formula & case & method & remark & result \\
\hline
dissociative ionization of gaseous Co(SiH$_3$)(CO)$_2$ by electron impact to give Co(SiH$_3$)(CO) + CO⁺ + 2 e⁻ & - & B2GP-PLYP-D3(BJ)//ωB97X-D3(BJ) & not checked against measurements; a ground state's spin is unsure & thermodynamic threshold energy at 0 K 14.97 eV \\
Si$_{40}$O$_{40}$N$_{18}$C$_{10}$H$_{14}$ model of amorphous SiOCN with 11 at.% hydrogen & one HF molecule, lowest-energy solute site in one amorphous cell, centred 1.89 Å from the nearest atom of the solute-free host, minimum solute–host separation r(H–O) = 1.56 Å & r2SCAN on r2SCAN+rVV10 geometries & not checked against measurements; the glass is a bond-switching model; for the intact gas, which may also react with the glass & ΔE$_{sol}$ (free gas → dissolved state, negative if exothermic) -0.62 eV \\
bixbyite In$_2$O$_3$ & iron-for-indium substitution, S6-symmetric In site, charge +2, 3 unpaired electrons, no free-carrier scattering, 1e20 defects/cm³ & PBEsol (partly with r2SCAN force constants) + T-matrix and Boltzmann transport & the same calculation in r2SCAN missed its lab check on dopants that give free carriers; the defect's scattering is probably a little low; leaves out scattering by the defect's spin or reorientation; the change in the bonds probably reaches beyond the atoms calculated & drop in κ$_{lat}$ at T = 300 K 12 %; 1/κ$_{defective}$ − 1/κ$_{pristine}$ at 300 K 11 m K/kW \\
Ir(111), with a quarter layer of O in fcc hollows (2×2) & B atom (bonded to O and 3 Ir of the surface) of reacted BH3 (split into B (on Ir and O), 2 × H (on Ir) and OH (with O from the slab, with no bond to the surface)), coverage 0.98 per nm² & RPBE ΔSCF on r2SCAN+rVV10 geometries & not checked against measurements; other products may be lower & boron 1s core-electron binding energy shift (ΔCEBE) from B bonded to 3 H in gaseous BH$_3$, after addition of the work function of the surface without adsorbate -2.68 eV \\